Calculated properties

A surface Ru atom (bonded to 6 Al and 4 Ru, and to N of the adsorbate; 0.2 Å above the adsorbate-free surface's top heavy atom) beside reacted N2O (split into N2 (on Ru) and O (on Al and Ru)) on bare RuAl (110) substrate (θ = 1.00 nm⁻²) was studied in PBEsol ΔSCF on r2SCAN+rVV10 geometries (remark: its lab check passed, but had no case like this; other products may be lower), where its binding energy offset of the ruthenium 3d5/2 photoemission peak from the substrate's own peak equals 0.43 eV.